Calculated properties

In3TiSn2O6 (C2/m) by DFT-PBEsol => theoretical bandgap 0.00 eV
V6MoMn (Cmmm) by DFT-PBEsol => atomic volume 12.8 A^3/atom
rock-salt TaC (Fm-3m), (001) surface, 6.7 Å film by DFT-PBEsol => surface energy σ 1.85 J/m2 [lab value: TaC (phase not stated): mean surface energy 1.29 J/m² (1373 K)]
YIr5 (P6/mmm) by MACE-MPA-0 (machine-learned potential) => atomic volume 17.6 A^3/atom
Fe7Ir (P4/mmm), Mn at the Ir position, 1 out of 4 by PBEsol+DMFT => largest local d moment surviving at long times in the paramagnet 3.015 Bohr magnetons, largest unscreened (instantaneous) d-shell local moment 3.345 Bohr magnetons
CaAuIn(1 0 0) surface (Pnma), 14.6 Å thin film by v2-sregTM => density of electronic states g(E) within roughly 0.2 eV on either side of the Fermi level 0.494 states/eV per atom
O1-nickel dioxide, Zn at the Ni position, 16.7% Zn substitution by evGW0@r2SCAN => theoretical largest E_g near the Fermi energy 1.155 eV, theoretical gap between the highest occupied and lowest unoccupied levels 0.763 eV
Pt5Pd (P2/m) by DFT-r2SCAN => density of electronic states g(E) within roughly 0.4 eV on either side of the Fermi level 1.108 states/eV per atom
Y2PtAg (P4/mmm), neutral antisite Ag on the Pt sublattice, 32-atom supercell, referenced to the pure elements by DFT-HSE06 (remark: doubtful: it includes the strain energy of another functional's geometry) => defect formation enthalpy ΔH_f 2.00 eV
RhBiSe(0 0 1) surface (P213), 9.4 Å thin film by DFT-PBEsol => surface energy σ 0.90 J/m2
BaPtTe (P63/mmc) by DFT-r2SCAN => heat of formation -1.30 eV/atom
Si4C (I41/amd), As at the Si position (next to 2 C), 1 out of 40 by rMS-RPBEl => density of electronic states g(E) within roughly 0.4 eV on either side of the Fermi level 0.137 states/eV per atom
Ti4Ru2Ir (P-1) by r2SCAN+SOC (remark: doubtful: it includes the strain energy of another functional's geometry) => ΔE_mix vs. R-3 Ti4Ir3 and R-3 Ti4Ru3 -40.34 meV atom⁻¹
Mg2HgZn2Te5 (Imm2), (100) surface, 8.9 Å film by DFT-PBEsol => electron affinity 3.66 eV
CsRbMgCrH6 (P3m1) by DFT-PBEsol => aggregate shear-wave velocity V_S 1.944 km/s, elastic Debye temperature θ_D 253.3 K
Hf2Ti4In2C (I4/mmm), neutral Hf interstitial, 36-atom supercell, referenced to the pure elements by DFT-PBEsol => defect formation enthalpy ΔH_f 4.19 eV